Calculated properties

1. C$_{11}$H$_{12}$F$_{2}$O$_{4}$ (space group C2, No. 5): r2SCAN+rVV10 electron mass (along b) 2.1 m_e, electron mass (along a) 3.7 m_e
2. β-Br$_{2}$Ga: r2SCAN+rVV10 electron mass (in the ab plane) 3.4 m_e, electron mass (along c) 3.2 m_e
3. AsBaCa$_{2}$Sb (space group P4mm, No. 99): r2SCAN+rVV10 electron mass (in the ab plane) 0.39 m_e, electron mass (along c) 1.7 m_e
4. KCrH2F6 (space group C2/c): r2SCAN+U electron mass (along c) 13 m_e
5. Ba2ScInSe5 (space group Cmc21): r2SCAN+rVV10 electron mass (along a) 0.24 m_e, electron mass (along c) 0.42 m_e, electron mass (along b) 1.7 m_e
6. As$_{2}$MgZn$_{2}$ (space group P$\bar{3}$m1, No. 164): r²SCAN electron mass (in the ab plane) 0.20 m_e, electron mass (along c) 0.18 m_e
7. O$_{9}$V$_{2}$Zn$_{4}$ (space group P$\bar{3}$c1, No. 165): r²SCAN electron mass (in the ab plane) 1.4 m_e, electron mass (along c) 3.2 m_e
8. Rb2KHgF5 (space group Immm): r²SCAN electron mass (along a) 0.60 m_e, electron mass (along c) 0.70 m_e, electron mass (along b) 0.80 m_e